Calculated properties

| Compound | Symmetry | Case | Theory | Remark | Result |
|---|---|---|---|---|---|
| Chevrel phase CaMo6S8 | - | Cl_S (next to 1 Ca and 3 Mo), 1 out of 16 | r2SCAN+SOC | - | mean density of states in a window of roughly ±0.4 eV centred on EF 0.459 states/eV per atom |
| BaAuGa | P213 | neutral Ba vacancy, 24-atom cell, from the pure elements | HSE06 | doubtful: it includes the strain energy of another functional's geometry | formation energy E_f 2.57 eV |
| SrMg2SnSi | I4mm | - | PET-MAD-S 1.6 (machine-learned potential) | - | Voigt–Reuss–Hill shear modulus 34.07 GPa; VRH Young's modulus 81.97 GPa; elastic tensor component C11 100.3 GPa; elastic tensor component C12 9.47 GPa; elastic tensor component C13 24.79 GPa; elastic tensor component C33 96.00 GPa |
| Cr2Co(0 0 1) surface | I4/mmm, No. 139 | film 11.1 angstroms in thickness | r2SCAN-L | doubtful: it includes the strain energy of another functional's geometry | surface energy γ 3.44 J/m2 |
| TiMo5Pt2 | P-4m2, No. 115 | v_Ti⁰, 32-atom host supercell | r²SCAN | - | mean density of states in a window of roughly ±0.4 eV centred on EF 0.932 states/eV per atom |
| MoCo5(10-10) surface | P-62m, No. 189 | film 15.1 angstroms in thickness | LDA | doubtful: it includes the strain energy of another functional's geometry | surface energy γ 3.69 J/m2 |
| La4GaSn3 | Pmm2, No. 25 | Pb_Ga, 1 out of 4 | LDA | - | mean density of states in a window of roughly ±0.4 eV centred on EF 0.795 states/eV per atom |
| Sn2GeSe6 | C2/m, No. 12 | - | r2SCAN+D3(BJ) | - | calculated E_gap 0.53 eV |
| Rb2NbVO2I8 | P-1, No. 2 | - | HSE06+D3(BJ) | - | total magnetic moment per atom 0.06 μB per atom |
| Y3InN2 | P63/mmc | Gd substituting for Y (6-fold site), 1 in 18 | PBEsol | - | unit-cell parameter a 3.471 Å; unit cell dimension c 21.29 Å; average bond length at the dopant site (6 nearest neighbors) 2.489 Å; ΔV/V (per-atom volumes) 0.242 % |
| TiNbPdZn | P4mm, No. 99 | O_i⁰, 32-atom host supercell | HSE06 | - | mean density of states in a window of roughly ±0.4 eV centred on EF 0.490 states/eV per atom |
| SrPd2InSn | - | (100) film, about 9 Å thick (on the ordered crystal's own axes), with Pb for the outermost Sn | PBEsol | - | work function 3.73 eV |
| ordered ZnS0.25Se0.5Te0.25 | Amm2, No. 38 | - | PET-OMAD-S (machine-learned potential) | - | ΔEf -0.61 eV atom⁻¹ |
| YRh2Ga2 | P4/nmm | (100) surface, 6.3 Å film | PBEsol | - | work function 4.26 eV |
| Hf6C5O | C2/m, No. 12 | - | r2SCAN+D3(BJ)-ATM | - | ΔEf -1.49 eV atom⁻¹ |
| Ti6In2N(10-10) surface | P-3m1, No. 164 | film 5.1 angstroms in thickness | r²SCAN | - | surface energy γ 1.71 J/m2 |
| Hf3Ta2Ge3 | P6_3/mcm, No. 193 | v_Hf⁰, 32-site supercell, all Δμ = 0 relative to the elemental phases | PBEsol | - | formation energy E_f 2.76 eV |
| ordered Ba0.25Ca0.75Al2 | P3m1, No. 156 | Sc_Ca (next to 12 Al, 3 Ba and 1 Ca), 1 out of 9 | PBEsol | - | substitutional energy 0.16 eV |
| Ca2Pt4GaSi3 | P-4m2 | neutral H interstitial, 40-atom cell | r²SCAN | - | mean density of states in a window of roughly ±0.4 eV centred on EF 0.440 states/eV per atom |
| aluminium niobate | I4_1md, No. 109 | Ge_Al, 1 out of 6 | r²SCAN | - | substitutional energy 4.86 eV |
| Mg2NiAg | P4/mmm, No. 123 | - | PET-OMat-S (machine-learned potential) | - | Voigt–Reuss–Hill shear modulus 28.37 GPa; VRH Young's modulus 75.44 GPa; elastic tensor component C11 95.84 GPa; elastic tensor component C12 62.00 GPa; elastic tensor component C13 67.34 GPa; elastic tensor component C33 80.38 GPa |
| Hf6In2N | Fm-3m, No. 225 | - | SCAN | - | mean density of states in a window of roughly ±0.4 eV centred on EF 0.735 states/eV per atom |
| RhPSe(0 0 1) surface | P2_13, No. 198 | film 11.6 angstroms in thickness | r²SCAN | - | mean nearest-neighbour distance 2.299 Å; separation of the film's two opposite outermost atomic planes 10.18 Å; separation of the closest pair of atoms 2.251 Å |
| Y2ZrPd9 | P4/mmm, No. 123 | H_i⁰, 24-atom host supercell | mTASK | - | mean density of states in a window of roughly ±0.4 eV centred on EF 0.194 states/eV per atom |
| Hf2BN(0 0 1) surface | Cmcm, No. 63 | film 9.5 angstroms in thickness | r²SCAN | - | mean density of states in a window of roughly ±0.2 eV centred on EF 0.436 states/eV per atom |
| Y2MnSe3S | R-3m | - | PET-OMat-S (machine-learned potential) | - | cell volume per atom 26.9 Å³/atom |
| Au2In2BiSb | P-4m2, No. 115 | - | PBEsol | - | mean density of states in a window of roughly ±0.4 eV centred on EF 0.387 states/eV per atom |
| PbVAsO6 | P312, No. 149 | Va_O⁰, 27-site supercell, all Δμ = 0 relative to the elemental phases | AM05 | doubtful: it includes the strain energy of another functional's geometry | formation energy E_f 2.97 eV |
| Zr5TiNbBi | Amm2, No. 38 | - | PET-OMat-S (machine-learned potential) | doubtful: it relaxed to a cell whose proportions differ from the given one's by over 8% | isotropic aggregate VS 1.648 km s⁻¹; elastic-constant Debye temperature TD 198.3 K |
| Zr3Se4Te2 | - | S_Te in a sheet, 25% S doping | TASK | - | VBM depth below vacuum 5.47 eV |
| TaW2Mo | P4mm, No. 99 | v_Mo⁰, 32-site supercell, all Δμ = 0 relative to the elemental phases | r²SCAN | - | formation energy E_f 4.09 eV |
| NiAuSnSb | - | (11-20) thin film, ca. 10 Å thick, in the ordered crystal's own setting, outermost Sn sites occupied by In | HSE06 | - | work function 4.57 eV |